Calculated properties

According to LDA on r2SCAN geometries, slip by 1/2[1-10] on the (111) plane in cubic SiC in F-43m (shuffle set, free-hole concentration of 2×10²⁰ cm⁻³) (remark: not checked against measurements) has an unstable stacking-fault energy, relaxed only along the normal of 3821 mJ/m².
According to HSE06 on r2SCAN geometries, slip by 1/3[-12-10] on (10-10) in AlN in P63mc (between atomic planes 1.78 Å apart, under 2% compressive biaxial strain in the plane) (remark: not checked against measurements) has an unstable stacking-fault energy, relaxed only along the normal of 2446 mJ/m².
At the PBEsol on r2SCAN geometries level, [100](011) slip in tetragonal WSi2 in I4/mmm (interplanar spacing at the slip plane 0.99 Å, 2% biaxial compressive strain in the slip plane) (remark: not checked against measurements) shows an unstable stacking-fault energy, relaxed only along the normal of 2288 mJ/m².
At the PBEsol on r2SCAN geometries level, slip by 1/2[1-10] on the (111) plane in cubic Al2Au in Fm-3m (glide plane in the 1.74 Å interlayer gap) (remark: not checked against measurements) shows an unstable stacking-fault energy, relaxed only along the normal of 1314 mJ/m².
At the r²SCAN level, slip by 1/3[-1-123] on the (11-22) plane in hexagonal InAs in P6_3mc (glide plane in the 1.38 Å interlayer gap) (remark: not checked against measurements) shows an unstable stacking-fault energy, relaxed only along the normal of 1407 mJ/m², a fraction of the full slip at which the generalized stacking fault energy peaks, relaxed only along the normal of 0.75 and a peak restoring shear stress from the GSFE curve, normal-only relaxation of 11.95 GPa.
At the PBEsol on r2SCAN geometries level, slip by 1/2[1-10] on the (111) plane in cubic ZnS in F-43m (shuffle-type slip, both in-plane axes elongated by 2%) (remark: not checked against measurements) shows an unstable SFE with both in-plane and out-of-plane relaxation of 848 mJ/m².
At the r²SCAN level, slip by 1/2[1-10] on the (111) plane in cubic CoSi2 in Fm-3m (interlayer gap 1.52 Å at the cut, pre-stretched by 3% along the slip-plane normal, stress held constant and its work counted) (remark: not checked against measurements) shows an unstable SFE with both in-plane and out-of-plane relaxation of 1716 mJ/m² and a position of the unstable stacking fault as a fraction of the slip vector (normal and lateral relaxation) of 0.5.